Simulation summary

zinc cluster (n = 6) on a monolayer WS2 support (lowest form found, unreacted with the surface) was studied in DFT (PBEsol) (remark: the same calculation in r2SCAN+rVV10 missed its lab check; a larger cell may hold a lower, longer shape), where its average adatom–adatom binding energy per atom of the cluster, isolated-adatom reference (positive = attractive) equals 0.43 eV, its energy cost of splitting off one atom as an isolated adatom equals 0.78 eV, its formation energy per atom relative to the bulk metal equals 1.03 eV, its cohesive energy per atom of the adsorbed cluster, including its bonding to the surface, vs. free atoms (positive = bound) equals 0.55 eV, its energy required to break up into separate 4- and 2-atom clusters on the surface equals 0.95 eV and its energy required to break up into separate 3- and 3-atom clusters on the surface equals 0.87 eV.
Within r²SCAN+rVV10, the band of the wag of SiH2 bonded to Cl and Ge (one mode per cell) at the reacting site after the step SiH2Cl2(g) → SiH2Cl* + Cl* (at two bonded surface atoms (bare Si and bare Ge)) on Si(110) covered with hydrogen except at the reacting site (1.3 nm² cell) (remark: not checked against measurements; the product may have lower forms) is found to have an IR intensity per cell from the dynamic dipole normal to the surface of 92 km/mol.
Within PBEsol on r²SCAN geometries, an extra Rh atom in amorphous SiOₓ with x = 1.5 (charge +3, Fermi level at mid-gap, mean over cells' lowest sites) (remark: not checked against measurements; the glass is a bond-switching model; the glass settled further in some cells) is found to have an insertion energy relative to bulk Rh of 6.77 eV and an E_sol (ref. free Rh atom) of 0.10 eV.
Within DD-r²SCAN, the Ge_Y-O_i associate in cubic Y2O3 (space group Ia-3, no. 206) (in its lowest form at each charge) (remark: the supercell may bias an open shell's anisotropy; not checked against measurements) is found to have a (dE_f/dε_∥)_min over orientations, (001) biaxial strain, tension positive, q = +2, E_F = E_VBM of 13 meV/%, a (dE_f/dε_∥)_max over orientations, (001) biaxial strain, tension positive, q = +2, E_F = E_VBM of 67 meV/%, a rate of change of the formation energy with uniaxial-stress tensile strain along [110], q = +2, Fermi energy at the valence band edge, lowest value over orientations of -33 meV/% and a maximum strain derivative of the defect formation energy over orientations, uniaxial tension along [110], charge state +2, Fermi level at the VBM of 44 meV/%.